DFT results

Ga$_4$BAs$_3$Sb$_2$ (R3m, rhombohedral), (11$\bar{2}$0) face, 4.0 Å thick film by MACE-MPA-0 (machine-learned potential) → surface energy γ 0.4 J/m²
ordered LaCsSe$_{0.25}$S$_{0.75}$Te (R3m, rhombohedral) by DFT-PBEsol → volume 37 Å³ per atom
AgSn$_2$Bi (P2$_1$/m, monoclinic), substitutional indium impurity at the tin site, 1-in-12 replacement by DFT-r2SCAN → substitutional energy -0.2 eV
ordered HgSn$_{0.5}$Si$_{0.5}$P$_2$ (Ama2, orthorhombic) by PET-MAD-S 1.6 (machine-learned potential) → formation energy 0.0 eV/atom
CdInGaO$_4$ (Cm, monoclinic) by PBEsol+D3(BJ) → calculated largest spacing between adjacent energy levels near the Fermi level 0.352 eV, calculated energy of the lowest unoccupied state relative to the highest occupied state 0.352 eV
Sr$_2$FePbO$_6$ (P2$_1$/c, monoclinic), neutral hydrogen interstitial, supercell of 40 atoms by DFT-PBEsol (remark: not the ground state) → density of states N(E) averaged over approximately E$_F$ ± 0.4 eV 0.286 states/eV per atom, degree of spin polarisation around E$_F$ -49.97 %, total magnetic moment per cell 12.38 Bohr magnetons, highest spin moment of any atom 2.467 Bohr magnetons
MnPt$_7$ (I4/mmm, tetragonal), neutral manganese vacancy, supercell of 32 atoms by DFT-HSE06 (remark: doubtful) → total magnetic moment per cell 15.55 Bohr magnetons
PtPd$_4$ (I4/m, tetragonal), (110) face, 4.3 Å thick film by DFT-r2SCAN → density of states N(E) averaged over approximately E$_F$ ± 0.2 eV 1.776 states/eV per atom
Y$_2$ScRh$_3$ (P4/mmm, tetragonal) by DFT-r2SCAN → volume 19 Å³ per atom
Co$_2$AlSiGe$_2$ (P$\bar{4}$m2, tetragonal) by PET-OMat-S (machine-learned potential) → energy relative to the composition-weighted average of CoSiGe and CoAlGe in their P4/nmm forms -8.888 meV per atom
RbCuFCl$_2$ (I4/mcm, tetragonal), (100) face, 7.3 Å thick film by PBEsol+DMFT → maximum dynamically screened moment of a d shell in the paramagnetic state 0.887 Bohr magnetons, max. instantaneous d moment 0.950 Bohr magnetons
Y$_2$Ru$_2$BSi$_2$ (C2/m, monoclinic), substitutional gallium impurity at the boron site, 1-in-4 replacement by DFT-PBEsol → density of states N(E) averaged over approximately E$_F$ ± 0.4 eV 0.469 states/eV per atom